Computed values

β-silicon nitride [P6_3/m], aluminum–hydrogen defect pair (Al(Si)–H(i)), charge -1, spin 1/2, about Cs symmetry, nucleus: N with 3 Si at 1.74 Å, 2.51 Å from the atom with the most spin
functional: HSE06
remark: this charge is never the stable one
net p spin on the atom (in its PAW sphere): 0.025 electrons

amorphous SiO2 with a surface OH density of 4.1 nm⁻², band of the Si-O stretch of O bonded to Hf and Si (mixed with the symmetric Hf-O stretch of O bonded to Hf and Si; motion of the slab's own bonds; the higher in wavenumber of 2 such; one mode per cell) at the reacting site before the step O-H* + (O)2HfCl2* → (O)3HfCl* + HCl (earlier: HfCl4 binds at O-H and loses Cl as HCl, then the grafted group loses Cl as HCl to another O-H), slab model with a cell area of 1.5 nm²
functional: r²SCAN+rVV10
remark: not checked against measurements; one small patch, and a learned potential made the glass
infrared intensity (per cell, field normal to the surface): 410 km/mol

reduced-density amorphous InGaZnO4 (ρ = 4.75 g cm⁻³), In atom (neighbours O at 2.09, 2.09, 2.14, 2.16 and 2.52 Å; nearest metal Ga at 3.12 Å; 2.36 Å from the defect) at an O vacancy holding one H (charge 0; as H on metal; the missing O was bonded to 2 In and 1 Ga; nearest metals Ga at 1.8 Å, In at 2.2 Å, In at 2.4 Å, Ga at 3.3 Å and Zn at 3.3 Å)
functional: r2SCAN
remark: a learned potential made the glass; it may ionize in a larger cell; this form is never the stable one in HSE06
net s spin on the atom (in its PAW sphere): 0.027 electrons
net p spin on the atom (in its PAW sphere): 0.008 electrons
net d spin on the atom (in its PAW sphere): 0.002 electrons

cubic ZrCu5 [F-43m], structure optimized with r2SCAN
functional: r2SCAN
ballistic conductance per area (across the (001) plane): 0.642 ×10¹⁵ S/m²
ballistic conductance per area (across the (110) plane): 0.676 ×10¹⁵ S/m²
ballistic conductance per area (across the (111) plane): 0.659 ×10¹⁵ S/m²

clean Ru(0001) surface, Ru atom (bonded to 8 C, and to 3 Ru of the surface) of intact adsorbed RuCp2, θ = 0.99 nm⁻²
functional: r²SCAN+rVV10
remark: partly dissociated, with a bond stretched by over 18%; at best metastable, as a reacted form is lower
shortest bond length Ru-C: 2.15 Å
longest bond length Ru-C: 2.52 Å
shortest bond length Ru-Ru (to the surface): 2.71 Å
longest bond length Ru-Ru (to the surface): 2.80 Å
height above the adsorbate-free surface's top heavy atom: 2.3 Å

clean 2×1-reconstructed Si(001) surface, band of the antisymmetric deformation of GeH3 bonded to Ge (2 modes per cell) at the reacting site after the step GeH4(g) → GeH3* + H* (at neighbouring atoms of two dimers in one row (bare Ge and bare Ge)), slab model with a cell area of 2.4 nm²
functional: PBEsol
remark: not checked against measurements; the product may have lower forms; rough, from few k-points
infrared intensity (per cell, summed over both in-plane directions): 100 km/mol

a-HfO2 (6.7 OH/nm²), reaction O-H* + Ru(EtCp)2 → O-Ru(EtCp)* + EtCpH (Ru(EtCp)2 = bis(ethylcyclopentadienyl)ruthenium) at a full inhibitor layer of acetic acid (bound by AcOH + OH* → C2H3O2* + H2O; 6.7 per nm²), less one molecule per cell,, supercell area 1.19 nm², p_gas = 10 Pa
functional: transition-state theory on r²SCAN+rVV10
remark: not checked against measurements; a surface atom is drawn up, over an unknown barrier; an unconfirmed saddle; one patch of a glass that a learned potential made; other bonds change too; with estimated vibrations
log10 of the reverse rate constant in s⁻¹ (250 °C): 7.9

CCO* → CO* + C* on Mo(111)
functional: r²SCAN+rVV10//rev-vdW-DF2
remark: not checked against measurements
reaction energy (each species adsorbed separately): 0.63 eV

O in place of one Rh atom 4.0 Å below the Rh(110) surface, O relaxes off the site
functional: BEEF-vdW on rescaled rev-vdW-DF2 geometries
remark: the same calculation in rev-vdW-DF2 missed its lab check on pure metals
substitution energy (O taken from gaseous H2O minus H2, Rh returned to solid Rh): 3.50 eV
segregation energy (from the like site 5.2 Å deep, negative if this site is favored): 0.03 eV

wet-etch step in which NH3 in water breaks the Si-F bond of SiF3-F, associative pathway, 3 additional explicit waters, etchant concentration 1 mol/L
functional: PBE0-D3(BJ)/SMD//B3LYP-D4
remark: this method missed its lab check; the change with temperature is unreliable
log10 of the Eyring rate per bond in s⁻¹ (80 °C, 1 mol/L of etchant): 1.3